Computed values

At the r²SCAN level, the (10-11) surface of Tm2Mn2Co15 (R-3m) (remark: on (10−11), next to Co, Mn and Tm) shows a DFT-r2SCAN energy of side-by-side N2 dissociation products of -1.37 eV.